{"formula": "a-HfO2 with a surface OH coverage of 6.7 per nm²", "case": "reaction [C4H9S]* + ZnEt2 → Et* + [C4H9S]ZnEt (ZnEt2 = diethylzinc) at a full inhibitor layer of butanethiol (bound by BuSH + OH* → C4H9S* + H2O; 3.3 per nm²), 1.19 nm² slab cell, gas phase at 10 Pa", "xc": "transition-state theory on optB88-vdW//r2SCAN+rVV10", "remark": "not checked against measurements; from a constrained structure, not a true saddle; one patch of a glass that a learned potential made; the constraint may raise the top; with estimated vibrations", "log10 of the surface reaction rate constant relative to the adsorbed state, k in s⁻¹, T = 250 °C": 5.2}
{"formula": "a-SiO2 with a surface OH coverage of 4.1 per nm²", "case": "reaction O-H* + MoO2Cl2 → O-MoO2Cl* + HCl at a full inhibitor layer of phenylphosphonic acid (bound by PhPO3H2 + OH* → PC6H6O3* + H2O; 3.4 per nm²), 1.45 nm² slab cell, gas phase at 10 Pa", "xc": "transition-state theory on optB88-vdW//r2SCAN+rVV10", "remark": "not checked against measurements; a higher saddle may lie on the way; a surface atom is drawn up, over an unknown barrier; an unconfirmed saddle; one patch of a glass that a learned potential made; the slab has a lower form; with estimated vibrations", "log10 of the surface reaction rate constant relative to the adsorbed state, k in s⁻¹, T = 400 °C": -5.0}
{"formula": "clean Cu(111)", "case": "reaction [C4H7O2]* + HfCl4 → Cl* + [C4H7O2]HfCl3* at a full inhibitor layer of butanoic acid (bound by nPrCOOH → C4H7O2* + ½ H2; 6.1 per nm²), less one molecule per cell,, 1.48 nm² slab cell, gas phase at 10 Pa", "xc": "transition-state theory on optB88-vdW//r2SCAN+rVV10", "remark": "not checked against measurements; from a constrained structure, not a true saddle; the top may be a constrained point on the way into the layer; with estimated vibrations", "log10 of the surface reaction rate constant relative to the adsorbed state, k in s⁻¹, T = 250 °C": 1.9}
{"formula": "clean W(110)", "case": "reaction HfCl4 → HfCl3* + Cl* at a full inhibitor layer of butanethiol (bound by BuSH → C4H9S* + ½ H2; 6.1 per nm²), less one molecule per cell,, 1.48 nm² slab cell, gas phase at 10 Pa", "xc": "transition-state theory on rev-vdW-DF2//r2SCAN+rVV10", "remark": "not checked against measurements; from a constrained structure, not a true saddle; the inhibitors move aside, over an unknown barrier; the reference layer relaxed to a lower form; the top may be a constrained point on the way into the layer; the top of the way in, as none of the reaction's own was located; with estimated vibrations", "log10 of the surface reaction rate constant relative to the adsorbed state, k in s⁻¹, T = 250 °C": 0.9}